{"formula": "sinoite (Si2N2O)", "case": "point defect V_Si, net magnetization 1 μB (q = -1), 0 μB (q = -2), metastable geometry for q = -1", "xc": "HISS", "remark": "one charge is never the lowest (negative U); such values missed their lab check", "PL FWHM (0 K, electron capture, initial charge -1) [eV]": 0.72, "spectral width of the emission at T = 0 K (h⁺ capture, initial q = -2) [eV]": 0.70}
{"formula": "4H-SiC", "case": "V_C–Ga_Si complex, Si_h–C_k site pair, total magnetization 0 μ_B (q = +1) and 1 μ_B (q = 0)", "xc": "DD-r2SCAN", "remark": "such values missed their lab check", "PL FWHM (0 K, electron capture, initial charge +1) [eV]": 0.37, "spectral width of the emission at T = 0 K (h⁺ capture, initial q = 0) [eV]": 0.40}
{"formula": "quartz (SiO2)", "sg": "P3_221, trigonal", "case": "point defect F_O, net magnetization 1 μB (q = 0), 0 μB (q = -1), metastable geometry for q = -1", "xc": "r2SCAN", "remark": "one charge is never the lowest (negative U); such values missed their lab check", "spectral width of the emission at T = 0 K (h⁺ capture, initial q = -1) [eV]": 0.68}
{"formula": "α-Al2O3", "sg": "R-3c", "case": "Ru on Al's site, net spin 0 μB at charge -1 and 1 μB at charge -2", "xc": "HISS", "remark": "one charge is never the lowest (negative U); such values missed their lab check", "spectral width of the emission at T = 0 K (h⁺ capture, initial q = -2) [eV]": 0.83}
{"formula": "beta-Si3N4", "sg": "P6_3/m, hexagonal", "case": "point defect Re_Si, total spin moment of 1 μB in the +2 charge state and 2 μB in the +1 charge state", "xc": "HISS", "remark": "such values missed their lab check", "PL FWHM (0 K, electron capture, initial charge +2) [eV]": 0.53}
{"formula": "diamond cubic Si", "sg": "Fd-3m", "case": "In on Si's site next to a vacancy of Si, net spin 0 μB at charge +1 and 1 μB at charge 0", "xc": "r2SCAN", "remark": "it has rearranged away from the named sites; such values missed their lab check", "PL FWHM (0 K, electron capture, initial charge +1) [eV]": 0.06, "spectral width of the emission at T = 0 K (h⁺ capture, initial q = 0) [eV]": 0.06}
{"formula": "β-Ga2O3", "sg": "C2/m, monoclinic", "case": "point defect N_O, O site, CN = 3 (Ga), d_avg = 1.91 Å, M = 1 μB (q = +4), 0 μB (q = +3)", "xc": "DD-r2SCAN", "remark": "it has rearranged away from the named sites; the same atoms are lower as another defect; one charge is never the lowest (negative U); the spin is unsure; such values missed their lab check", "PL FWHM (0 K, electron capture, initial charge +4) [eV]": 0.59}
{"formula": "baddeleyite-type HfO2", "case": "point defect Ir_Hf, net magnetization 1 μB (q = -4), 0 μB (q = -5), metastable geometry for q = -4", "xc": "HISS", "remark": "it has rearranged away from the named sites; one charge is never the lowest (negative U); an unsure charge correction; the host also self-traps holes; such values missed their lab check", "spectral width of the emission at T = 0 K (h⁺ capture, initial q = -5) [eV]": 0.50}
{"formula": "monoclinic ZrO2", "sg": "P2_1/c, monoclinic", "case": "point defect In_Zr, total spin moment of 2 μB in the +1 charge state and 1 μB in the 0 charge state", "xc": "HISS", "remark": "the same atoms are lower as another defect; such values missed their lab check", "PL FWHM (0 K, electron capture, initial charge +1) [eV]": 0.56}
{"formula": "GaN", "case": "point defect Fe_Ga, total spin moment of 5 μB in the 0 charge state and 4 μB in the -1 charge state", "xc": "DD-r2SCAN", "remark": "this level is far from its measurements; such values missed their lab check", "spectral width of the emission at T = 0 K (h⁺ capture, initial q = -1) [eV]": 0.48}
{"formula": "AlN", "case": "point defect Ge_N, total spin moment of 1 μB in the +4 charge state and 2 μB in the +3 charge state", "xc": "HISS", "remark": "one charge is never the lowest (negative U); an unsure charge correction; such values missed their lab check", "PL FWHM (0 K, electron capture, initial charge +4) [eV]": 0.57}
{"formula": "InGaZnO4", "sg": "P2/m", "case": "Ir on Ga's site, with its cations ordered, net spin 1 μB at charge +1 and 2 μB at charge 0", "xc": "DD-r2SCAN", "remark": "a lower electronic state was found; such values missed their lab check", "spectral width of the emission at T = 0 K (h⁺ capture, initial q = 0) [eV]": 0.51}